Calculated properties

crystal; system; theory; remark; quadrupole coupling C_Q of ¹⁷O [MHz]
amorphous InGaZnO4 (cooled at 270 K/ps); O atom (bonded to 1 In, 1 Ga and 1 Zn at 1.85 to 2.15 Å), defect-free, quenched sample 5; HSE06 on r2SCAN geometries; "such values missed their lab check; a learned potential made the glass"; 4.69